Calculated properties

Q: What does r²SCAN give for Sc3In3Y2N8 in Pm?
A: The electron effective mass m* is 0.31 m0.

Task: estimate the SevenNet-l3i5+D3(BJ) (machine-learned potential) result for Al3N5ScY in Imm2, No. 44 (remark: doubtful: the cell and its end members may not have kept one structure).
Answer: enthalpy of mixing ΔH_mix from the Immm end members YSc4N5 and YAl4N5 77.65 meV/atom

Task: estimate the GGA-PBE result for BGaP2 in P-4m2, No. 115.
Answer: cell parameter a 3.503 Å and c-axis lattice parameter 5.182 Å

Q: What does GW (G0W0 from PBEsol) give for YInScAlN4 in P2/m?
A: The calculated bandgap is 2.5 eV.